polar orthorhombic (Pca21) HfO2 with Y on 6.25% of the cation sites and compensating vacancies on 1.56% of the O sites, (111) film at +3% biaxial strain, one quasi-random Hf30Y2O63 cell, single domain, axis 1 the long one and 3 along the polarization as counted from fluorite; DFT-PBEsol (remark: not checked against measurements); elastic stiffness constant C11: 200 GPa; elastic stiffness constant C22: 334 GPa; elastic stiffness constant C33: 340 GPa; elastic stiffness constant C23: 89 GPa; elastic stiffness constant C13: 39 GPa; elastic stiffness constant C12: 57 GPa